- K₂TaSbO₆ (#225): DFT (r2SCAN) lowest zone-center optical phonon frequency (negative if imaginary) 156.6 1/cm
- MgBeS4 (P21/c): PET-OMAD-S (machine-learned potential) lowest zone-center optical phonon frequency (negative if imaginary) 95.60 1/cm
- Cd₃S₂Te (#156), -3% biaxial strain in the (0001) plane, other dimensions held: DFT (LDA) lowest zone-center optical phonon frequency (negative if imaginary) 21.77 1/cm
- α-lithium aluminium oxide, -2.4% biaxial strain in the (0001) plane: DFT-PBEsol lowest zone-center optical phonon frequency (negative if imaginary) 280.3 1/cm, one-third of the trace of the high-frequency dielectric tensor 3.080, orientationally averaged refractive index in the long-wavelength limit 1.755 [experiment: unstrained LiAlO2 (phase not stated): refractive index 1.6038 (at 589 nm, least principal value)]
- W₃GeSi₅ (#8): PET-OMat-S (machine-learned potential) lowest zone-center optical phonon frequency (negative if imaginary) 114.3 1/cm
- BiInGa₂O₆ (#146): SevenNet-l3i5 (machine-learned potential) lowest zone-center optical phonon frequency (negative if imaginary) 103.8 1/cm
- Cs3RbLi2In2Br12 (R3m): PET-MAD-S 1.6 (machine-learned potential) lowest zone-center optical phonon frequency (negative if imaginary) -25.62 1/cm
- LaSc₂RuO₆ (#146): DFT-PBEsol lowest zone-center optical phonon frequency (negative if imaginary) 91.46 1/cm
- YSi₂NbO₈ (#119): DFT-PBE lowest zone-center optical phonon frequency (negative if imaginary) 120.9 1/cm, one-third of the trace of the high-frequency dielectric tensor 4.504, orientationally averaged refractive index in the long-wavelength limit 2.122, birefringence n∥ − n⊥ relative to the optic axis 0.096
- fluorite-type barium difluoride: DFT-PBEsol lowest zone-center optical phonon frequency (negative if imaginary) 182.0 1/cm, one-third of the trace of the high-frequency dielectric tensor 2.416, orientationally averaged refractive index in the long-wavelength limit 1.554, birefringence n∥ − n⊥ relative to the optic axis 0.000 [experiment: electronic permittivity 2.17 (fluorite, 298 K), refractive index 1.4 (infrared)]
- Al₄As₃Sb (#25): PET-OMat-S (machine-learned potential) lowest zone-center optical phonon frequency (negative if imaginary) 67.50 1/cm
- M'-type dysprosium orthotantalate: CHGNet 0.3.0 (machine-learned potential) lowest zone-center optical phonon frequency (negative if imaginary) 91.82 1/cm
- Li₂PbSn (#123), +3% uniaxial strain along [110]: DFT-PBE lowest zone-center optical phonon frequency (negative if imaginary) 12.79 1/cm
- Cd2SSe (P3m1): PET-MAD-S 1.6 (machine-learned potential) lowest zone-center optical phonon frequency (negative if imaginary) 31.67 1/cm
- MgCdS2 (P3m1), -0.5% uniaxial strain along [1-100]: DFT-PBE lowest zone-center optical phonon frequency (negative if imaginary) 63.77 1/cm, one-third of the trace of the high-frequency dielectric tensor 4.895, orientationally averaged refractive index in the long-wavelength limit 2.212
- Mg₃ZnO₄ (#12): optB88-vdW lowest zone-center optical phonon frequency (negative if imaginary) 161.1 1/cm
- AlCu (#59): DFT (r2SCAN) lowest zone-center optical phonon frequency (negative if imaginary) 122.6 1/cm
- WMoS₂Te₂ (#187), -1.6% biaxial strain in the (0001) plane: rVV10 lowest zone-center optical phonon frequency (negative if imaginary) 27.29 1/cm
- B20 cobalt monosilicide, +0.5% biaxial strain in the (111) plane: DFT-PBE lowest zone-center optical phonon frequency (negative if imaginary) 183.8 1/cm
- KCdCl₃ (potassium trichlorocadmate) (#221): vdW-DF-C09 lowest zone-center optical phonon frequency (negative if imaginary) 18.64 1/cm
- ReMn₂Sn (#225): PET-OMat-S (machine-learned potential) lowest zone-center optical phonon frequency (negative if imaginary) 80.49 1/cm
- TaNbAs₂ (#44), -1% biaxial strain in the (001) plane: DFT-PBEsol lowest zone-center optical phonon frequency (negative if imaginary) 134.8 1/cm
- LaLuO₃ (lanthanum lutetium oxide) (#156), +2% biaxial strain in the (0001) plane: DFT-PBEsol lowest zone-center optical phonon frequency (negative if imaginary) 98.14 1/cm, one-third of the trace of the high-frequency dielectric tensor 4.795, orientationally averaged refractive index in the long-wavelength limit 2.190, birefringence n∥ − n⊥ relative to the optic axis -0.020
- Ca2AlNbO6 (P4/mmm): MACE-MPA-0 (machine-learned potential) lowest zone-center optical phonon frequency (negative if imaginary) -72.22 1/cm
- TaW (#65): DFT-PBEsol lowest zone-center optical phonon frequency (negative if imaginary) 141.4 1/cm
- AgCuSn₂ (#156): MACE-MPA-0 (machine-learned potential) lowest zone-center optical phonon frequency (negative if imaginary) 33.23 1/cm
- RuAsSb (#31): DFT-PBEsol lowest zone-center optical phonon frequency (negative if imaginary) 95.96 1/cm
- InAlSb₂ (#160), +6.75% shear strain between [1-100] and [0001]: DFT (r2SCAN) lowest zone-center optical phonon frequency (negative if imaginary) 41.53 1/cm
- Zr4AlN3 (P63/mmc): DFT-PBE lowest zone-center optical phonon frequency (negative if imaginary) 49.95 1/cm
- hexagonal trisodium phosphide (#194), on the lattice of Na3As: PW91 lowest zone-center optical phonon frequency (negative if imaginary) -87.60 1/cm
- Pb₃ZrHf₂O₉ (#123): DFT-PBEsol lowest zone-center optical phonon frequency (negative if imaginary) -125.2 1/cm
- Pb₃Ag₃AsP₂ (#174): PET-OMAD-S (machine-learned potential) lowest zone-center optical phonon frequency (negative if imaginary) 49.79 1/cm